[r2SCAN+rVV10] RbAgHfTe3 [P21/m]: net magnetization = 0.0 μB per atom
[DFT (r2SCAN)] sodium hydrosulfide [P21/m]: net magnetization = 0.0 μB per atom